Crystal	Symmetry	experimental value	Theory	Result
Ta<sub>4</sub>Mo<sub>2</sub>Re<sub>2</sub>O<sub>23</sub>	R32	-	r²SCAN+rVV10	calculated density 6.43 g/cm³; E<sub>hull</sub> (compound itself excluded from the hull) 32 meV per atom; cohesion energy 6.49 eV/atom
ScSbO<sub>4</sub>	I4<sub>1</sub>md	-	r2SCAN	calculated density 5.39 g/cm³; E<sub>hull</sub> (compound itself excluded from the hull) 23 meV per atom; cohesion energy 5.52 eV/atom
Nb<sub>2</sub>Ag<sub>2</sub>Hg<sub>7</sub>Pb<sub>5</sub>S<sub>4</sub>	Pm	-	r2SCAN	calculated density 9.94 g/cm³; E<sub>hull</sub> (compound itself excluded from the hull) 56 meV per atom; cohesion energy 2.75 eV/atom; DOS at the Fermi level 0.39 per eV per atom
Ta<sub>11</sub>TcGe<sub>24</sub>	C2	-	r2SCAN	calculated density 10.93 g/cm³; E<sub>hull</sub> (compound itself excluded from the hull) 135 meV per atom; cohesion energy 5.28 eV/atom; DOS at the Fermi level 0.36 per eV per atom
IrSiP	Pmn2<sub>1</sub>	-	r2SCAN	calculated density 9.17 g/cm³; E<sub>hull</sub> (compound itself excluded from the hull) 81 meV per atom; cohesion energy 5.69 eV/atom
BeAu<sub>2</sub>O<sub>4</sub>	I4<sub>1</sub>/amd	-	r²SCAN+rVV10	calculated density 9.32 g/cm³; E<sub>hull</sub> (compound itself excluded from the hull) 177 meV per atom; cohesion energy 4.09 eV/atom
B31 NiSi	-	density = 5.92 g/cm³ (orthorhombic, theoretical density)	revTPSS	calculated density 6.17 g/cm³; DOS at the Fermi level 0.24 per eV per atom
Tl<sub>2</sub>WO<sub>6</sub>	Aea2	-	r2SCAN	calculated density 9.47 g/cm³; E<sub>hull</sub> (compound itself excluded from the hull) 47 meV per atom; cohesion energy 4.66 eV/atom
BaCu<sub>3</sub>Ni<sub>4</sub>(P<sub>2</sub>O<sub>7</sub>)<sub>4</sub>	P2	-	r²SCAN+U	calculated density 4.30 g/cm³
Mo<sub>2</sub>Ga<sub>2</sub>C	P6<sub>3</sub>/mmc	-	r2SCAN	calculated density 7.89 g/cm³; E<sub>hull</sub> (compound itself excluded from the hull) 22 meV per atom; cohesion energy 5.06 eV/atom; DOS at the Fermi level 0.35 per eV per atom
Dy3Os4Zn5Al7	P63/mmc	-	r2SCAN	calculated density 9.25 g/cm³; E<sub>hull</sub> (compound itself excluded from the hull) 122 meV per atom; DOS at the Fermi level 0.56 per eV per atom
NaNiSi2O6	C2/c	-	r2SCAN	calculated density 3.78 g/cm³; E<sub>hull</sub> (compound itself excluded from the hull) 46 meV per atom; cohesion energy 5.57 eV/atom
Ba2HfZrN4	I-4	-	r2SCAN	calculated density 6.46 g/cm³; E<sub>hull</sub> (compound itself excluded from the hull) 76 meV per atom; cohesion energy 5.89 eV/atom
Ga<sub>3</sub>TcN<sub>4</sub>	Pmn2<sub>1</sub>	-	r2SCAN	calculated density 6.33 g/cm³; E<sub>hull</sub> (compound itself excluded from the hull) 371 meV per atom; cohesion energy 4.38 eV/atom
monoclinic Sr₂IrSbO₆	#14	-	r2SCAN	calculated density 7.64 g/cm³; E<sub>hull</sub> (compound itself excluded from the hull) 78 meV per atom; cohesion energy 5.06 eV/atom
Zr<sub>24</sub>IrO<sub>47</sub>	P1	-	r2SCAN	calculated density 5.98 g/cm³; E<sub>hull</sub> (compound itself excluded from the hull) 82 meV per atom; cohesion energy 7.45 eV/atom